Calculated properties

FeC₆N₆H₈O₂ (space group #12) | r²SCAN+rVV10 | maximum atom-resolved spin moment 3.588 Bohr magnetons
TiWP₂ (space group #164), (101̄0) slab, 11.0-Å-thick slab | HSEsol | work function φ 4.7 eV
Ca₃Hg₂P₄ (space group #12) | DFT (LDA) (remark: doubtful: it includes the strain energy of another functional's geometry) | formation energy per atom -0.8 eV atom⁻¹
BaCaNi₄Ge₂ (space group #187), Pt-on-Ni substitution (6-fold site), 1 out of 16 | DFT-r2SCAN | substitutional energy -0.8 eV
SiO₂ (space group #72), Bi-on-Si substitution (site 1 of 2), 1 out of 12 | DD-r²SCANH (remark: doubtful) | computed max. energy gap near EF 4.671 eV; vs experimental value: undoped SiO2 (phase not stated): band gap 9.0 eV (indirect)
K₂PdNiH₆ (space group #164) | DFT-HSE06 (remark: doubtful) | computed Eg (direct) 0.300 eV
TaWMo2 (space group P4/mmm), neutral W-on-Mo antisite, 32-atom cell, from the pure elements | DFT-PBEsol | formation enthalpy 0.1 eV
PbSnPo2 (space group R-3m), (11-20) surface, 4.6 Å film | DFT-r2SCAN | E_vac − E_CBM 3.7 eV
Fr₂PtH₂ (space group #139), (100) slab, 6.6-Å-thick slab | HISS | work function φ 2.6 eV
TiCu₅ (space group #216), neutral Ti antisite on the Cu site (16-fold site), in the copper-rich limit, using a cell of 24 atoms | SevenNet-0 (machine-learned potential) | formation enthalpy -0.1 eV
Ga5N2As3 (space group C2), neutral As vacancy (site 1 of 2), 30-atom cell | r²SCAN+D3(BJ) | computed max. energy gap near EF 0.781 eV | computed E_LUMO − E_HOMO 0.000 eV
Sn₄Ge₄SSe₇ (space group #6), Te-on-Se substitution (site 5 of 5), 1 out of 14 | r²SCAN+rVV10 | substitutional energy 0.4 eV